Simulation summary

We ran HISS on the (001) surface of Mg2SiO4 in Fddd (8.1 Å film) and found that its calculated band gap is 5.8 eV. Measurements on bulk Mg2SiO4 (forsterite, Pnma) find a band gap of 8.8 eV (298 K, approximate value). When a neutral Zn vacancy (site 1 of 2) in Mg3Zn4O7 in Imm2 (28-atom cell) is calculated with MS1, the M_tot per cell is 2 μ_B and the maximum atom-resolved spin moment is 0.386 μ_B. We ran r2SCAN meta-GGA on a neutral gallium antisite on the aluminum site in tetragonal ZrGa2Al in I-4m2 (supercell of 36 atoms) and found that its near-Fermi-level density of states (DOS, window half-width ≈ 0.4 eV) is 0.283 states/eV per atom. When the (11-20) surface of Ti2GaN in R3m (8.9 Å film) is calculated with DFT-LDA, the electron work function is 3.3 eV. When a neutral indium-site vacancy (site 4 of 4) in monoclinic ordered In0.5Ga0.5As0.875Sb0.125 in Pm (vs. pure elements, 32 atoms/cell) is calculated with N12 (remark: doubtful: it includes the strain energy of another functional's geometry), the formation enthalpy is 2.9 eV. We ran HSE06 hybrid DFT on the (1 1 0) surface of chalcopyrite BeGeAs2 (11.4 Å thick film) and found that its ionization potential is 5.4 eV. We ran DFT (PBEsol) on orthorhombic Sc3RhNi2Ge3 in Amm2 and found that its volume is 15 A^3/atom. When a neutral N vacancy (site 2 of 6) in InGa2Al5N8 in Pmm2 (32-atom cell) is calculated with AM05, the calculated HOMO-LUMO gap is 0.000 eV. When the (0 0 1) surface of orthorhombic ZnTe in Pmmn (8.6 Å thick film) is calculated with MACE-MPA-0+D3(BJ) (machine-learned potential), the γ_surf is 0.8 J m-2. Experiment gives ZnTe (F-43m) a surface energy of 0.56 J/m² ((110) face, fracture energy, fracture experiments). When the (0 1 0) surface of monoclinic Tl2Se3 in C2/c (9.4 Å thick film) is calculated with WC, the EA is 3.9 eV. We ran DFT (PBEsol) on substitutional molybdenum on the titanium site (13-fold site) in tetragonal Ti4In2C in I41/amd (1 out of 16) and found that its near-Fermi-level density of states (DOS, window half-width ≈ 0.4 eV) is 0.741 states/eV per atom. When tetragonal MgZr2Au3 in P4/mmm is calculated with r²SCAN+D3(BJ), the near-Fermi-level density of states (DOS, window half-width ≈ 0.2 eV) is 0.732 states/eV per atom. We ran r²SCAN+SOC on trigonal Ca9Bi3N2 in P-3m1 and found that its near-Fermi-level density of states (DOS, window half-width ≈ 0.4 eV) is 0.379 states/eV per atom. We ran r2SCAN meta-GGA on monoclinic In2TiF6 in C2/m (remark: doubtful: it relaxed to a cell whose proportions differ from the given one's by over 8%; without LO-TO splitting) and found that its top zone-centre optical mode is 595 cm-1. When substitutional strontium on the barium site in tetragonal Ba2Zn3In4Sn in P-4m2 (x_Sr = 25%) is calculated with r2SCAN meta-GGA, the lattice constant a is 4.721 Å, the cell length c is 11.77 Å and the average of the 16 shortest interatomic distances from the doping site is 3.673 Å. We ran HSE06 hybrid DFT on substitutional phosphorus on the nitrogen site in tetragonal Ba3NiN2O in P4/mmm (1 out of 8) (remark: doubtful: the cells may be in different spin or electronic states, so their differences needn't come from the stated change) and found that its calculated largest energy gap near the Fermi level is 1.561 eV, its calculated HOMO-LUMO gap is 1.561 eV and its M_tot per cell is 4 μ_B. When the (0 0 1) surface of monoclinic GeO2 (9.6 Å thick film) is calculated with DFT-LDA, the EA is 5.7 eV. We ran HSE06 hybrid DFT on the (11-20) surface of rhombohedral SrCaNI in R-3m (9.6 Å thick film) and found that its calculated direct gap E_g,dir is 1.786 eV. When the (1 0 0) surface of monoclinic SrCa2Cu9 in C2/m (4.2 Å thick film) is calculated with DFT (PBEsol), the γ_surf is 1.1 J m-2. We ran DFT-LDA on substitutional rhenium on the tantalum site in monoclinic InTaO4 (1 out of 4) and found that its M_tot per cell is 2.002 μ_B and its maximum atom-resolved spin moment is 1.393 μ_B. When monoclinic BaCaLaNbO6 in Cm is calculated with BLYP (remark: doubtful: it includes the strain energy of another functional's geometry), the Ba2LaNbO6–Ca2LaNbO6 mixing energy (C2/m endmembers as reference) is 17.93 meV per atom. When the (1 0 0) surface of orthorhombic Ca2CdAs2 in Cmc21 (8.6 Å thick film) is calculated with r2SCAN meta-GGA, the EA is 3.2 eV. We ran DFT (PBEsol) on MgZn2HgSeTe3 in Pm and found that its density is 5.812 g/cm^3, its average distance from each atom to its closest neighbor is 2.584 Å, its lattice constant a is 6.147 Å, its unit-cell parameter b is 4.364 Å, its cell length c is 8.705 Å and its β (conventional cell) is 90.00 deg. We ran r²SCAN+rVV10+SOC on substitutional niobium on the titanium site in tetragonal ordered Hf0.5Ti0.5B2 in I-4m2 (1 out of 9) and found that its substitution energy is 0.6 eV. We ran HSE06 hybrid DFT on the (0 0 1) surface of monoclinic Hf2TiC2 in C2/m (11.7 Å thick film) and found that its electron work function is 2.7 eV. When substitutional silicon on the gallium site in rhombohedral MnRuFeGa in R3m (1 out of 8) is calculated with PET-OMat-S (machine-learned potential), the substitution energy is -1.2 eV. When tetragonal ZrRhAl5 in P4/mmm is calculated with HSE06 hybrid DFT, the near-Fermi-level density of states (DOS, window half-width ≈ 0.4 eV) is 0.251 states/eV per atom, the shear modulus (VRH average) is 80.61 GPa, the E_Hill is 198.6 GPa, the C11 is 246.6 GPa, the C12 is 47.57 GPa and the C13 is 66.42 GPa. We ran HSE06 hybrid DFT on the (001) surface of AgSbS2 in P2/c (16.2 Å film) and found that its average distance from each atom to its closest neighbor is 2.481 Å, its slab thickness d between the centres of the outermost atoms is 13.88 Å and its minimum atomic pair distance r_min is 2.374 Å. When the (110) surface of MoRh4 in I4/m (12.8 Å film) is calculated with DFT (PBEsol), the near-Fermi-level density of states (DOS, window half-width ≈ 0.2 eV) is 1.220 states/eV per atom. When the (11-20) surface of hexagonal BaPtTe in P63/mmc (4.6 Å thick film) is calculated with DFT (PBEsol), the ionization potential is 2.8 eV. When monoclinic Mg2CdSc6In3 in C2/m is calculated with r²SCAN+D3(BJ)-ATM (remark: doubtful: the cell and its end members may not have kept one structure), the MgSc2In–CdSc2In mixing energy (P4/mmm endmembers as reference) is 5.509 meV per atom. When substitutional gold on the magnesium site in spinel Mg2VO4 (1 out of 8) is calculated with HSE06 hybrid DFT, the near-Fermi-level density of states (DOS, window half-width ≈ 0.4 eV) is 0.001 states/eV per atom, the M_tot per cell is 3 μ_B and the maximum atom-resolved spin moment is 0.762 μ_B.